[hybrid DFT (HSE06)] Ba2CoTeO6 (C2/m): calculated E_gap = 3.5 eV
[vdW-DF3-opt2] hexagonal CuAgSn intermetallic (P6₃/mmc, #194): atomic volume = 19 A^3/atom
[r2SCANh, of the electrons alone, at long wavelengths] stillwellite-type lead borophosphate: birefringence = 0.036, refr. index = 1.828
[Boltzmann equation in r2SCAN] monoclinic Cu₂ZnSnTeSe₃ (Cm, #8) (remark: without scattering by electrons): max/min LTC anisotropy at 300 K (DFT-r2SCAN + BTE) = 1.14, 300 K lattice thermal conductivity (LTC) in the lowest-κ direction from r2SCAN Boltzmann transport calculations = 5.97 W/mK, κl,avg (300 K, phonon BTE, r2SCAN) = 6.39 W/mK
[rev-vdW-DF2] rhombohedral potassium gold antimonide K₃Au₃Sb₂ (R3̄m, #166): theoretical density = 6.60 g/cc, decomposition energy (negative if stable) = -27 meV/atom
[r2SCAN+rVV10] orthorhombic KGe₃As₃ (Pnma, #62): phonon thermal conductivity κph in the direction where it is highest, from the Boltzmann equation with r2SCAN at 300 K = 5.53 W/mK, ΔκL/κL from natural to isotopically pure composition (r2SCAN+vdW, 300 K) = 3.65 %
[DFT (r2SCAN)] orthorhombic CuHgTeI (Pna2₁, #33): enthalpy of formation = -0.2 eV atom⁻¹
[DFT (r2SCAN)] tetragonal gallium selenide Ga₁₁Se₁₆ (P4̄m2, #115): magnetic moment per atom = 0.0 μ_B/atom
[DFT (r2SCAN)] hexagonal tantalum manganese germanide TaMnGe (P6̄2m, #189): enthalpy of formation = -0.3 eV atom⁻¹
[r2SCAN+rVV10] monoclinic CaGeTe₂ (Pm, #6): magnetic moment per atom = 0.0 μ_B/atom
[DFT (r2SCAN)] tetragonal Cd₅OS₄(118) surface (I4̄m2, #119): γ_surf = 0.6 J/m²
[hybrid DFT (HSE06)] Ba3TaAs3O (Pnma): calculated minimum direct band gap = 1.68 eV
[DFT (r2SCAN)] rhombohedral potassium copper telluride KCu₃Te₃ (R3̄, #148): enthalpy of formation = -0.4 eV atom⁻¹
[r2SCAN+rVV10] rhombohedral Ca₂PCl (R3̄m, #166): enthalpy of formation = -2.0 eV atom⁻¹
[Boltzmann equation in r2SCAN] zinc-blende GaAs (F-43m): relative coherence contribution to the lattice thermal conductivity at 300 K (BTE, r2SCAN) = 0.00 %, max/min LTC anisotropy at 300 K (DFT-r2SCAN + BTE) = 1.00, 300 K lattice thermal conductivity (LTC) in the lowest-κ direction from r2SCAN Boltzmann transport calculations = 44.27 W/mK, ⟨Γ/ω⟩ (phonon BTE, r2SCAN, 300 K) = 0.50 %, κl,avg (300 K, phonon BTE, r2SCAN) = 44.27 W/mK, direction-averaged κL (r2SCAN, 300 K, 50 nm grains) = 12.4 W/mK [expt.: thermal conductivity 0.46 W/(cm K), or 46 W/(m K) (300 K)]
[r2SCAN+rVV10] tetragonal Bi₂OS₂ (P4/nmm, #129): phononic thermal conductivity κph parallel to the crystallographic a axis at 300 K from the BTE at the r2SCAN level = 3.90 W/mK, lattice thermal cond. κ_latt ∥ b (T = 300 K, r2SCAN, Boltzmann eq.) = 3.90 W/mK, κL,c(300 K) from DFT (r2SCAN) + phonon BTE = 0.95 W/mK, cutoff MFP giving half of the total lattice thermal conductivity at 300 K by the BTE with the r2SCAN meta-GGA = 9.5 nm, κL (avg., isotopically pure, 300 K, r2SCAN-BTE) = 2.92 W/mK, Γ_4ph/Γ_total of heat-carrying phonons at 300 K (r2SCAN, BTE) = 9.5 %